First-principles data

In5ScN6 [#157], on the lattice of In5AlN6 / r²SCAN / harmonic mean of the directional hole effective masses: 0.433 m₀
BaCaHf2O6 [#6], +2.25% uniaxial strain along [010] / GGA-PBEsol (remark: doubtful) / harmonic mean of the directional hole effective masses: 1.502 m₀